Relaxed structures from a DFT study of the reaction SiH3CH3(g) → SiH2CH3* + H* (dissociative adsorption; SiH2CH3 goes to the C atom and H to the Si atom) at two bonded surface atoms (bare Si and bare C) on otherwise H-covered 4H-SiC(11-20)

They can include metastable forms, forms that only their symmetry keeps from distorting, and reference structures, such as a clean host or a free molecule. Many lattices were held, and may come from another functional. Learned potentials proposed many of the starting structures, and made any amorphous part.

A slab (41 C, 36 H and 41 Si atoms), relaxed in r2SCAN+rVV10 with the first 32 atoms held:
118
Lattice="10.6518 0 0 0 10.0684 0 0 0 25" pbc="T T F"
H 0.185 2.021 6
H 5.511 2.021 6
H 3.736 4.538 6
H 9.062 4.538 6
H 1.59 7.055 6
H 6.916 7.055 6
H 3.365 9.572 6
H 8.691 9.572 6
H 3.172 2.25 6.335
H 8.498 2.25 6.335
H 1.397 4.767 6.335
H 6.723 4.767 6.335
H 3.929 7.284 6.335
H 9.255 7.284 6.335
H 0.379 9.801 6.335
H 5.704 9.801 6.335
Si 2.663 0 7.217
Si 7.989 0 7.217
C 2.663 1.89 7.217
C 7.989 1.89 7.217
Si 0.888 2.517 7.217
Si 6.213 2.517 7.217
C 0.888 4.407 7.217
C 6.213 4.407 7.217
Si 4.438 5.034 7.217
Si 9.764 5.034 7.217
C 4.438 6.924 7.217
C 9.764 6.924 7.217
Si 0.888 7.551 7.217
Si 6.213 7.551 7.217
C 0.888 9.441 7.217
C 6.213 9.441 7.217
Si 5.319 0.005 8.739
Si 10.641 0.005 8.737
C 5.325 1.895 8.742
C 10.65 1.896 8.743
Si 3.556 2.518 8.738
Si 8.879 2.522 8.74
C 3.551 4.401 8.745
C 8.881 4.403 8.743
Si 1.781 5.039 8.739
Si 7.111 5.037 8.739
C 1.776 6.93 8.743
C 7.102 6.93 8.743
Si 3.546 7.557 8.736
Si 8.871 7.556 8.739
C 3.546 9.437 8.745
C 8.872 9.437 8.745
Si 2.655 0.004 10.275
Si 7.982 0.005 10.278
C 2.661 1.896 10.273
C 7.99 1.896 10.274
Si 0.888 2.521 10.277
Si 6.216 2.525 10.279
C 0.887 4.408 10.272
C 6.229 4.412 10.27
Si 4.459 5.036 10.261
Si 9.76 5.037 10.281
C 4.438 6.929 10.272
C 9.761 6.93 10.275
Si 0.879 7.556 10.274
Si 6.216 7.554 10.282
C 0.881 9.442 10.273
C 6.209 9.439 10.272
Si 5.321 0.009 11.806
Si 10.639 0.004 11.808
C 5.325 1.888 11.809
C 10.649 1.893 11.815
Si 3.566 2.511 11.804
Si 8.876 2.527 11.812
C 3.529 4.399 11.82
C 8.878 4.404 11.819
Si 1.769 5.044 11.804
C 1.775 6.93 11.812
C 7.104 6.929 11.82
Si 3.539 7.567 11.796
Si 8.869 7.557 11.811
C 3.547 9.441 11.813
C 8.873 9.44 11.816
Si 7.1 5.03 11.863
Si 4.621 5.091 13.138
Si 2.654 0.012 13.333
Si 7.974 0.027 13.336
C 2.645 1.886 13.315
C 7.966 1.893 13.314
Si 0.893 2.529 13.329
Si 6.225 2.582 13.333
C 0.859 4.391 13.305
C 6.209 4.397 13.331
Si 9.755 5.044 13.348
C 4.463 6.919 13.299
C 9.781 6.919 13.321
Si 0.876 7.56 13.33
C 0.91 9.421 13.311
C 6.232 9.426 13.308
Si 6.23 7.564 13.352
H 3.175 2.235 14.212
H 8.47 2.27 14.213
H 1.368 4.752 14.209
H 3.94 7.224 14.214
H 9.267 7.294 14.217
H 0.391 9.769 14.216
H 5.721 9.784 14.214
H 5.524 2.05 14.546
H 0.215 2.066 14.581
H 3.637 4.525 14.592
H 9.109 4.574 14.603
H 1.576 7.089 14.571
H 6.894 7.126 14.609
H 3.34 9.616 14.577
H 8.659 9.624 14.577
Si 3.815 4.544 16.114
H 4.735 3.432 16.415
H 4.416 5.859 16.418
H 1.661 3.384 16.474
H 1.454 5.141 16.578
C 2.117 4.311 16.833
H 2.186 4.252 17.924

A slab (41 C, 36 H and 41 Si atoms), relaxed in r2SCAN+rVV10 with the first 32 atoms held:
118
Lattice="10.6518 0 0 0 10.0684 0 0 0 25" pbc="T T F"
H 0.185 2.021 6
H 5.511 2.021 6
H 3.736 4.538 6
H 9.062 4.538 6
H 1.59 7.055 6
H 6.916 7.055 6
H 3.365 9.572 6
H 8.691 9.572 6
H 3.172 2.25 6.335
H 8.498 2.25 6.335
H 1.397 4.767 6.335
H 6.723 4.767 6.335
H 3.929 7.284 6.335
H 9.255 7.284 6.335
H 0.379 9.801 6.335
H 5.704 9.801 6.335
Si 2.663 0 7.217
Si 7.989 0 7.217
C 2.663 1.89 7.217
C 7.989 1.89 7.217
Si 0.888 2.517 7.217
Si 6.213 2.517 7.217
C 0.888 4.407 7.217
C 6.213 4.407 7.217
Si 4.438 5.034 7.217
Si 9.764 5.034 7.217
C 4.438 6.924 7.217
C 9.764 6.924 7.217
Si 0.888 7.551 7.217
Si 6.213 7.551 7.217
C 0.888 9.441 7.217
C 6.213 9.441 7.217
Si 5.317 0.005 8.737
Si 10.64 0.004 8.736
C 5.326 1.898 8.744
C 10.649 1.894 8.74
Si 3.555 2.522 8.736
Si 8.88 2.521 8.737
C 3.558 4.403 8.742
C 8.88 4.401 8.743
Si 1.785 5.039 8.735
C 1.776 6.93 8.742
C 7.102 6.929 8.745
Si 3.546 7.557 8.736
Si 8.871 7.555 8.74
C 3.546 9.438 8.743
C 8.871 9.435 8.744
Si 7.112 5.038 8.752
Si 2.652 0.005 10.272
Si 7.982 0 10.277
C 2.66 1.896 10.268
C 7.989 1.893 10.27
Si 0.888 2.52 10.273
Si 6.219 2.526 10.278
C 0.891 4.407 10.267
C 6.228 4.412 10.308
Si 4.453 5.039 10.271
Si 9.765 5.036 10.276
C 4.438 6.931 10.269
C 9.758 6.928 10.277
Si 0.88 7.554 10.274
Si 6.21 7.552 10.279
C 0.879 9.44 10.27
C 6.208 9.441 10.271
Si 5.31 0.016 11.796
Si 10.64 0 11.807
C 5.32 1.904 11.805
C 10.646 1.889 11.809
Si 3.555 2.527 11.797
Si 8.878 2.519 11.803
C 3.566 4.407 11.791
C 8.878 4.4 11.815
Si 1.799 5.039 11.791
C 1.775 6.928 11.806
C 7.097 6.928 11.828
Si 8.869 7.549 11.819
Si 3.539 7.561 11.797
C 3.544 9.442 11.805
C 8.871 9.432 11.816
Si 7.109 5.038 11.881
Si 2.654 0.012 13.33
Si 7.97 0.016 13.33
C 2.649 1.884 13.306
C 7.961 1.885 13.304
Si 0.901 2.525 13.322
Si 6.208 2.521 13.337
C 0.901 4.383 13.283
Si 4.433 5.048 13.322
Si 9.81 5.022 13.317
C 4.442 6.922 13.303
C 9.784 6.898 13.325
Si 0.882 7.552 13.333
Si 6.181 7.592 13.321
C 0.909 9.416 13.308
C 6.219 9.445 13.294
C 6.201 4.404 13.448
H 8.476 2.248 14.202
H 3.154 2.254 14.207
H 1.403 4.731 14.197
H 3.926 7.287 14.201
H 9.272 7.25 14.231
H 0.394 9.763 14.216
H 5.709 9.79 14.205
H 5.499 2.012 14.548
H 9.21 4.452 14.542
H 3.653 4.574 14.492
H 0.211 2.072 14.567
H 1.58 7.085 14.569
H 6.842 7.193 14.584
H 3.341 9.614 14.57
H 8.642 9.616 14.577
Si 6.753 4.666 15.27
H 7.804 5.672 15.505
H 7.314 3.369 15.746
H 4.849 6.02 16.217
H 4.625 4.294 16.54
C 5.369 5.089 16.458
H 5.839 5.219 17.439

A slab (41 C, 36 H and 41 Si atoms), relaxed in r2SCAN+rVV10 with the first 32 atoms held:
118
Lattice="10.6518 0 0 0 10.0684 0 0 0 25" pbc="T T F"
H 0.185 2.021 6
H 5.511 2.021 6
H 3.736 4.538 6
H 9.062 4.538 6
H 1.59 7.055 6
H 6.916 7.055 6
H 3.365 9.572 6
H 8.691 9.572 6
H 3.172 2.25 6.335
H 8.498 2.25 6.335
H 1.397 4.767 6.335
H 6.723 4.767 6.335
H 3.929 7.284 6.335
H 9.255 7.284 6.335
H 0.379 9.801 6.335
H 5.704 9.801 6.335
Si 2.663 0 7.217
Si 7.989 0 7.217
C 2.663 1.89 7.217
C 7.989 1.89 7.217
Si 0.888 2.517 7.217
Si 6.213 2.517 7.217
C 0.888 4.407 7.217
C 6.213 4.407 7.217
Si 4.438 5.034 7.217
Si 9.764 5.034 7.217
C 4.438 6.924 7.217
C 9.764 6.924 7.217
Si 0.888 7.551 7.217
Si 6.213 7.551 7.217
C 0.888 9.441 7.217
C 6.213 9.441 7.217
Si 5.318 0.005 8.738
Si 10.641 0.005 8.737
C 5.325 1.895 8.742
C 10.65 1.896 8.743
Si 3.556 2.518 8.738
Si 8.879 2.523 8.739
C 3.551 4.4 8.746
C 8.882 4.403 8.743
Si 1.78 5.039 8.74
Si 7.112 5.038 8.737
C 1.776 6.93 8.744
C 7.102 6.93 8.743
Si 3.546 7.556 8.737
Si 8.87 7.556 8.738
C 3.546 9.436 8.745
C 8.872 9.437 8.745
Si 2.655 0.003 10.275
Si 7.982 0.006 10.278
C 2.662 1.895 10.273
C 7.99 1.897 10.274
Si 0.888 2.521 10.278
Si 6.216 2.526 10.279
C 0.888 4.409 10.274
C 6.231 4.413 10.267
Si 4.459 5.036 10.261
Si 9.763 5.038 10.28
C 4.438 6.928 10.274
C 9.761 6.931 10.275
Si 0.88 7.556 10.275
Si 6.216 7.555 10.281
C 0.881 9.442 10.273
C 6.208 9.44 10.272
Si 5.32 0.008 11.806
Si 10.639 0.005 11.808
C 5.325 1.887 11.813
C 10.647 1.894 11.815
Si 3.564 2.509 11.804
Si 8.876 2.528 11.812
C 3.531 4.397 11.822
C 8.881 4.405 11.817
Si 1.769 5.043 11.81
C 1.775 6.929 11.814
C 7.103 6.931 11.818
Si 3.538 7.564 11.799
Si 8.868 7.559 11.81
C 3.547 9.438 11.813
C 8.871 9.442 11.817
Si 7.105 5.033 11.854
Si 4.625 5.088 13.137
Si 2.652 0.011 13.331
Si 7.973 0.028 13.336
C 2.643 1.883 13.309
C 7.964 1.895 13.317
Si 0.891 2.527 13.332
Si 6.226 2.59 13.33
C 0.859 4.39 13.313
C 6.217 4.402 13.317
Si 9.754 5.045 13.349
C 4.463 6.915 13.307
C 9.778 6.92 13.32
Si 0.874 7.561 13.332
Si 6.23 7.564 13.35
C 0.908 9.422 13.31
C 6.231 9.426 13.309
H 3.166 2.231 14.209
H 8.475 2.269 14.213
H 1.363 4.749 14.223
H 3.935 7.224 14.219
H 9.266 7.295 14.216
H 0.391 9.771 14.216
H 5.718 9.784 14.214
H 0.214 2.059 14.579
H 5.519 2.093 14.562
H 3.696 4.507 14.637
H 9.099 4.576 14.599
H 1.572 7.094 14.571
H 6.9 7.13 14.606
H 3.339 9.618 14.574
H 8.658 9.626 14.577
H 6.239 4.292 16.213
Si 3.795 4.428 16.167
H 3.424 3.028 16.475
H 5.703 5.952 16.451
H 2.724 5.353 16.608
C 5.49 4.912 16.711
H 5.579 4.796 17.796

A slab (41 C, 36 H and 41 Si atoms), relaxed in r2SCAN+rVV10 with the first 32 atoms held:
118
Lattice="10.6518 0 0 0 10.0684 0 0 0 25" pbc="T T F"
H 0.185 2.021 6
H 5.511 2.021 6
H 3.736 4.538 6
H 9.062 4.538 6
H 1.59 7.055 6
H 6.916 7.055 6
H 3.365 9.572 6
H 8.691 9.572 6
H 3.172 2.25 6.335
H 8.498 2.25 6.335
H 1.397 4.767 6.335
H 6.723 4.767 6.335
H 3.929 7.284 6.335
H 9.255 7.284 6.335
H 0.379 9.801 6.335
H 5.704 9.801 6.335
Si 2.663 0 7.217
Si 7.989 0 7.217
C 2.663 1.89 7.217
C 7.989 1.89 7.217
Si 0.888 2.517 7.217
Si 6.213 2.517 7.217
C 0.888 4.407 7.217
C 6.213 4.407 7.217
Si 4.438 5.034 7.217
Si 9.764 5.034 7.217
C 4.438 6.924 7.217
C 9.764 6.924 7.217
Si 0.888 7.551 7.217
Si 6.213 7.551 7.217
C 0.888 9.441 7.217
C 6.213 9.441 7.217
Si 5.319 0.005 8.739
Si 10.641 0.005 8.737
C 5.325 1.895 8.742
C 10.65 1.896 8.743
Si 3.556 2.518 8.738
Si 8.879 2.523 8.739
C 3.551 4.4 8.746
C 8.881 4.403 8.744
Si 1.78 5.039 8.739
Si 7.112 5.037 8.739
C 1.776 6.93 8.744
C 7.102 6.929 8.743
Si 3.546 7.557 8.736
Si 8.87 7.556 8.739
C 3.546 9.437 8.745
C 8.872 9.437 8.745
Si 2.655 0.004 10.275
Si 7.982 0.005 10.278
C 2.662 1.896 10.273
C 7.99 1.897 10.274
Si 0.889 2.521 10.277
Si 6.217 2.526 10.279
C 0.887 4.409 10.272
C 6.23 4.413 10.27
Si 4.459 5.036 10.261
Si 9.761 5.037 10.281
C 4.438 6.929 10.272
C 9.761 6.931 10.275
Si 0.879 7.556 10.274
Si 6.216 7.554 10.282
C 0.881 9.442 10.273
C 6.209 9.439 10.272
Si 5.321 0.009 11.806
Si 10.64 0.004 11.807
C 5.326 1.888 11.809
C 10.649 1.893 11.815
Si 3.566 2.51 11.803
Si 8.877 2.527 11.812
C 3.53 4.399 11.82
C 8.879 4.404 11.819
Si 1.769 5.044 11.805
C 1.775 6.929 11.813
C 7.104 6.93 11.821
Si 3.539 7.566 11.795
Si 8.868 7.558 11.811
C 3.547 9.441 11.813
C 8.873 9.441 11.817
Si 7.102 5.031 11.862
Si 4.622 5.092 13.136
Si 2.654 0.011 13.333
Si 7.974 0.028 13.336
C 2.646 1.886 13.314
C 7.966 1.894 13.315
Si 0.893 2.528 13.329
Si 6.225 2.583 13.332
C 0.859 4.391 13.306
C 6.21 4.397 13.329
Si 9.755 5.044 13.349
C 4.463 6.919 13.298
C 9.78 6.919 13.321
Si 0.876 7.56 13.33
C 0.91 9.421 13.312
C 6.232 9.427 13.308
Si 6.23 7.565 13.352
H 3.175 2.234 14.211
H 8.47 2.271 14.214
H 1.368 4.75 14.211
H 3.94 7.225 14.213
H 9.266 7.294 14.216
H 0.39 9.769 14.217
H 5.72 9.785 14.213
H 5.523 2.051 14.544
H 0.216 2.063 14.58
H 3.639 4.526 14.597
H 9.108 4.575 14.604
H 1.575 7.089 14.572
H 6.892 7.126 14.61
H 3.339 9.617 14.577
H 8.659 9.625 14.577
Si 3.836 4.546 16.116
H 4.814 3.481 16.402
H 4.373 5.889 16.418
H 1.739 3.288 16.489
H 1.459 5.034 16.619
C 2.16 4.229 16.854
H 2.246 4.16 17.943

A slab (41 C, 36 H and 41 Si atoms), relaxed in r2SCAN+rVV10 with the first 32 atoms held:
118
Lattice="10.6518 0 0 0 10.0684 0 0 0 25" pbc="T T F"
H 0.185 2.021 6
H 5.511 2.021 6
H 3.736 4.538 6
H 9.062 4.538 6
H 1.59 7.055 6
H 6.916 7.055 6
H 3.365 9.572 6
H 8.691 9.572 6
H 3.172 2.25 6.335
H 8.498 2.25 6.335
H 1.397 4.767 6.335
H 6.723 4.767 6.335
H 3.929 7.284 6.335
H 9.255 7.284 6.335
H 0.379 9.801 6.335
H 5.704 9.801 6.335
Si 2.663 0 7.217
Si 7.989 0 7.217
C 2.663 1.89 7.217
C 7.989 1.89 7.217
Si 0.888 2.517 7.217
Si 6.213 2.517 7.217
C 0.888 4.407 7.217
C 6.213 4.407 7.217
Si 4.438 5.034 7.217
Si 9.764 5.034 7.217
C 4.438 6.924 7.217
C 9.764 6.924 7.217
Si 0.888 7.551 7.217
Si 6.213 7.551 7.217
C 0.888 9.441 7.217
C 6.213 9.441 7.217
Si 5.318 0.005 8.739
Si 10.641 0.005 8.737
C 5.325 1.896 8.742
C 10.65 1.896 8.743
Si 3.556 2.516 8.738
Si 8.879 2.522 8.74
C 3.549 4.399 8.745
C 8.882 4.403 8.743
Si 1.778 5.04 8.74
Si 7.114 5.037 8.737
C 1.776 6.93 8.744
C 7.102 6.929 8.743
Si 3.545 7.558 8.736
Si 8.871 7.556 8.739
C 3.546 9.437 8.745
C 8.872 9.437 8.745
Si 2.653 0.004 10.275
Si 7.983 0.005 10.28
C 2.66 1.896 10.272
C 7.991 1.897 10.274
Si 0.887 2.521 10.279
Si 6.217 2.524 10.279
C 0.887 4.409 10.274
C 6.233 4.412 10.27
Si 4.463 5.038 10.252
Si 9.761 5.038 10.281
C 4.438 6.93 10.273
C 9.76 6.931 10.276
Si 0.878 7.557 10.275
Si 6.217 7.556 10.282
C 0.88 9.443 10.273
C 6.209 9.44 10.272
Si 5.32 0.007 11.806
Si 10.64 0.007 11.81
C 5.324 1.885 11.806
C 10.649 1.895 11.815
Si 3.563 2.503 11.805
Si 8.877 2.526 11.814
C 3.522 4.391 11.819
C 8.884 4.405 11.821
Si 1.762 5.046 11.811
C 1.773 6.931 11.813
C 7.104 6.932 11.821
Si 3.532 7.572 11.795
Si 8.872 7.559 11.814
C 3.545 9.443 11.813
C 8.872 9.442 11.818
Si 7.113 5.037 11.857
Si 4.655 5.111 13.059
Si 2.654 0.015 13.34
Si 7.975 0.027 13.34
C 2.646 1.89 13.317
C 7.963 1.893 13.314
Si 0.892 2.528 13.336
Si 6.219 2.568 13.332
C 0.864 4.391 13.315
C 6.206 4.388 13.318
C 4.463 6.915 13.294
C 9.78 6.921 13.323
Si 0.876 7.564 13.337
C 0.91 9.425 13.311
C 6.231 9.426 13.311
Si 9.759 5.045 13.358
Si 6.234 7.566 13.357
H 3.168 2.262 14.211
H 8.463 2.271 14.217
H 1.387 4.74 14.22
H 3.939 7.185 14.221
H 9.27 7.293 14.222
H 0.392 9.771 14.219
H 5.72 9.784 14.217
H 5.514 2.053 14.546
H 0.209 2.059 14.577
H 9.094 4.573 14.599
H 1.578 7.096 14.571
H 6.892 7.115 14.61
H 3.343 9.609 14.575
H 8.661 9.623 14.578
H 4.819 5.29 15.892
H 7.245 3.24 16.174
H 4.317 3.683 16.462
C 4.864 4.591 16.732
Si 6.652 4.203 17.132
H 7.469 5.442 17.13
H 4.361 5.05 17.587
H 6.733 3.596 18.487
